First-principles data

r2SCAN with HSE06 band edges run on Si2CN4 in Aea2, Mn on Si's site, with chemical potentials relative to the elements of -1.38 eV for Mn and -2.98 eV for Si (remark: the host itself is unstable; the chemical potentials are unsure; not checked against measurements) finished: formation energy (charge +1, Fermi level at VBM) = 0.86 eV, formation energy (charge 0, Fermi level at VBM) = 2.05 eV, formation energy (charge -1, Fermi level at VBM) = 4.27 eV, formation energy (charge -2, Fermi level at VBM) = 7.66 eV, formation energy (E_F = E_g/2) = 1.39 eV